First-principles data

With r2SCAN+rVV10, we obtain for the band of the antisymmetric Mo-O stretch of O bonded to Mo and Si (mixed with the Si-O stretch of OH bonded to Si; one mode per cell) at the reacting site after the step O-H* + O-MoCl4* → (O)2MoCl3* + HCl (earlier: MoCl5 binds at O-H and loses Cl as HCl) on amorphous SiO2 slab bearing 4.1 OH per square nanometer of surface (cell area 1.5 nm²) (remark: such values missed their lab check in r2SCAN+rVV10; one small patch, and a learned potential made the glass; the product may have lower forms) a harmonic vibrational frequency of 947 cm^-1 and a harmonic frequency with H replaced by D of 941 cm^-1.